Computed values

trigonal ScPbCsI6 (P312)
functional: r2SCAN+rVV10
hole mass (in the ab plane): 5.2 m_e
hole mass (along c): 14 m_e

monoclinic Ga2ZnMg6 (C2/m)
functional: r²SCAN
nearest neighbours (Mg–Zn): 2.83 Å
nearest neighbours (Mg–Ga): 2.92 Å

BaAuAl3 (I4mm)
functional: r²SCAN
states at Fermi level with spin-orbit coupling: 0.44 per eV per atom

orthorhombic NiBaSi (Cmce)
functional: r²SCAN
remark: metallic, and in good metals electrons carry most of the heat
bulk over shear modulus: 2.46
longitudinal sound speed: 4.23 km/s
transverse sound speed: 2.17 km/s
mean sound speed: 2.43 km/s
Debye temperature: 250 K
minimum lattice thermal conductivity: 0.57 W/(m K)

SrAu5Sn2 (Immm)
functional: r²SCAN
unscreened plasma energy of free electrons: 5.03 eV
least unscreened plasma energy over polarisations: 4.93 eV
lowest plasmon: 10.76 eV
plasmonic quality −ε1/ε2 at 633 nm: 0.40
sunlight absorbed by an opaque piece: 35 %
daylight through a 10 nm film: 25 %

cubic Be13Pr (Fm-3c)
functional: r²SCAN
unscreened plasma energy of free electrons: 4.14 eV
lowest plasmon: 16.64 eV
sunlight absorbed by an opaque piece: 46 %
daylight through a 10 nm film: 30 %
mean interband ε2 from 800 to 2500 nm: 20

cubic Sn2Sc6O (Fm-3m), 119Sn Mössbauer spectrum
functional: r²SCAN
isomer shift against CaSnO3 or SnO2 (Sn): 1.55 mm/s
quadrupole splitting (Sn): 0.00 mm/s

rhombohedral Pd3Cd2O8 (R-3m)
functional: r²SCAN
distance to the next valence band: 0.00 eV

tetragonal Ni7TaP2 (I4/mmm)
functional: r²SCAN
reflectance (450 nm): 51 %
reflectance (550 nm): 56 %
reflectance (633 nm): 61 %
reflectance (650 nm): 61 %

orthorhombic InZnCo2 (Pmmm)
functional: r²SCAN
unscreened plasma energy of free electrons: 6.39 eV
least unscreened plasma energy over polarisations: 6.18 eV
lowest plasmon: 13.87 eV
sunlight absorbed by an opaque piece: 42 %
daylight through a 10 nm film: 32 %
width of hyperbolic range: 0.00 eV

monoclinic AuPd4Sb (C2/m)
functional: r²SCAN
reflectance (450 nm): 53 %
reflectance (550 nm): 59 %
reflectance (633 nm): 64 %
reflectance (650 nm): 64 %

Ca3Au4Zn7 (C2/m)
functional: r²SCAN
remark: metallic, and in good metals electrons carry most of the heat
bulk over shear modulus: 2.88
longitudinal sound speed: 3.63 km/s
transverse sound speed: 1.77 km/s
mean sound speed: 1.99 km/s
Debye temperature: 222 K
minimum lattice thermal conductivity: 0.56 W/(m K)

orthorhombic Hg2MgS3 (Imm2)
functional: r2SCAN+rVV10
bulk modulus: 61 GPa

monoclinic NbCo3O8 (Cc)
functional: HSE
calculated band gap: 2.2 eV

orthorhombic PdHfSi (Pnma)
functional: r²SCAN
interband ε2 (3 eV): 15
interband ε2 (5 eV): 8.7

C13H14F3NO3 (P21)
functional: HSE
calculated least direct gap: 4.84 eV
calculated band gap with spin-orbit coupling: 4.84 eV

tetragonal zinc tin arsenide (P-4m2), 119Sn Mössbauer spectrum
functional: r2SCAN+rVV10
isomer shift against CaSnO3 or SnO2 (Sn): 1.81 mm/s
quadrupole splitting (Sn): 0.08 mm/s
field gradient Vzz (Sn): -0.93 ×10²¹ V/m²
field gradient's asymmetry (Sn): 0.00

trigonal TcSr2LiH6 (P-3m1)
functional: r²SCAN
electrons per atom (filled shells, Tc 4d): 6.8
band centre from the valence band top (filled shells, Tc 4d): -0.91 eV
electrons per atom (filled shells, H 1s): 1.4
band centre from the valence band top (filled shells, H 1s): -3.88 eV

hexagonal InHfCu2 (P6_3/mmc)
functional: r²SCAN
wavelength (dip in reflectance): 420 nm
reflectance (dip in reflectance): 44 %

monoclinic HfRb2Br4Cl2 (C2/m)
functional: r2SCAN+rVV10
volume: 31 Å³ per atom

tetragonal IrHfLa (P4/nmm)
functional: r²SCAN
elastic constant (C11): 151 GPa
elastic constant (C12): 76.8 GPa
elastic constant (C13): 81.4 GPa
elastic constant (C33): 140 GPa
elastic constant (C44): 7.4 GPa
elastic constant (C66): 35.1 GPa

monoclinic IrNiTa (C2/m)
functional: r²SCAN
mean interband ε2 from 800 to 2500 nm: 42

tetragonal bismuth oxytelluride (I4/mmm)
functional: r²SCAN
quadrupole coupling size (O): 0.573 MHz
highest NQR line (O): 0.172 MHz
field gradient Vzz (Te): 3.29 ×10²¹ V/m²
field gradient's asymmetry (Te): 0.00

Nb4AlC2S (P-6m2)
functional: r²SCAN
states at the Fermi level: 0.29 per eV per atom

trigonal UCe2Li6N6 (P-31m)
functional: r²SCAN
field gradient Vzz (Li): -0.14 ×10²¹ V/m²
field gradient's asymmetry (Li): 0.63
quadrupole coupling size (Li): 0.133 MHz
highest NQR line (Li): 0.071 MHz
field gradient Vzz (N): 0.73 ×10²¹ V/m²
field gradient's asymmetry (N): 0.64

RbPuSnSe3 (P21/m)
functional: r2SCAN+rVV10
mean Bader charge (Rb): 0.82 e
mean Bader charge (Pu): 1.72 e
mean Bader charge (Sn): 0.71 e
mean Bader charge (Se): -1.09 e

orthorhombic titanium nickel tin (Pnma)
functional: r²SCAN
plasma frequency: 2.08 eV
rms Fermi velocity: 2.04 ×10⁵ m/s
resistivity times mean free path: 24.4 ×10⁻¹⁶ Ω m²
lowest plasma frequency: 1.92 eV
highest plasma frequency: 2.26 eV
resistivity times mean free path along best axis: 20.6 ×10⁻¹⁶ Ω m²

monoclinic SnUIn2Te4 (P2/m)
functional: r2SCAN+rVV10
states at the Fermi level per eV per atom of its element (Te 5s): 0.010
states at the Fermi level per eV per atom of its element (Te 5p): 0.23

Pu2O2BrCl (P4mm)
functional: r2SCAN+rVV10
distance to the next valence band of its spin: 0.20 eV

tetragonal Au4La3Sr (P4/mmm)
functional: r²SCAN
interband ε2 (0.5 eV): 57
interband ε2 (0.75 eV): 28
interband ε2 (1 eV): 24
interband ε2 (1.25 eV): 15
interband ε2 (1.5 eV): 14
interband ε2 (2 eV): 13

tetragonal La2BaSe4 (I-42d)
functional: r2SCAN+rVV10
mean Bader basin volume (Ba): 24.9 Å³
mean Bader basin volume (La): 22.1 Å³
mean Bader basin volume (Se): 32.3 Å³

orthorhombic InMnYTe3 (Cmcm)
functional: r2SCAN+rVV10
sizes of spin moments (with spin-orbit coupling, Mn): 4.22 μB